## monoclinic Ta4Cu2O11 (P2_1/m, No. 11)
r²SCAN+U results
enthalpy of formation: -2.69 eV/atom

## orthorhombic zinc arsenide (Zn3As2) (Cmcm, No. 63)
r²SCANh results
enthalpy of formation: -0.20 eV/atom
observed: Zn3As2 (phase not stated): formation enthalpy -32 kcal/mol (298 K)

## FeNi2B3 (Cmcm)
r2SCAN results
enthalpy of formation: -0.26 eV/atom

## trigonal Hf2ScN3 (P-3m1, No. 164)
r2SCAN results
enthalpy of formation: -2.06 eV/atom

## orthorhombic SnNa2Cl4 (Fmm2, No. 42)
r²SCAN+rVV10 results
enthalpy of formation: -1.71 eV/atom

## triclinic Zr12O23 (P1, No. 1)
r2SCAN results
enthalpy of formation: -3.66 eV/atom

## SnGe3Si4 (I-42m)
r2SCAN results
enthalpy of formation: 0.07 eV/atom

## Al2TiO5 (P-1), no spin
r2SCAN results
enthalpy of formation: -3.26 eV/atom
observed: Al2TiO5 (Cmcm): formation enthalpy -2625.5 kJ/mol (298 K)

## hexagonal SnCu6Sb (P-6m2, No. 187)
r2SCAN results
enthalpy of formation: 0.06 eV/atom

## monoclinic Ta3CsTe3 (P2_1/m, No. 11)
rev-vdW-DF2 results
enthalpy of formation: -0.45 eV/atom

## LaZnPO (P4/nmm)
r²SCAN+rVV10 results
enthalpy of formation: -2.12 eV/atom

## tetragonal Nb2Ti2Te (P4/nmm, No. 129)
r²SCAN+rVV10 results
enthalpy of formation: -0.28 eV/atom